DFT results

clean TiN(100) surface, reaction Hf(NMe2)4 → C8H23HfN4* + H* (by C-H scission, on the surface's metal atoms; Hf(NMe2)4 = tetrakis(dimethylamido)hafnium) at a full inhibitor layer of acetic acid (bound by AcOH → C2H3O2* + ½ H2; 5.6 per nm²), cell footprint 1.78 nm², gas pressure set to 10 Pa
functional: transition-state theory on r2SCAN+rVV10
remark: not checked against measurements; from a constrained structure, not a true saddle; with estimated vibrations
log10 of the reaction probability per collision (250 °C): -35.5